DFT results

[ωB97M-V//ωB97X-D3(BJ)] the gas-phase dissociative electron attachment e⁻ + TaO(OH)2 → Ta(OH)2⁻ + O (remark: not checked against measurements): minimum energy thermochemically required for the reaction at 0 K = 7.27 eV
[B2GP-PLYP-D3(BJ)//ωB97X-D3(BJ)] electron-induced dipolar dissociation of gaseous HCO into H⁻ and CO⁺ (remark: not checked against measurements): minimum energy thermochemically required for the reaction at 0 K = 14.18 eV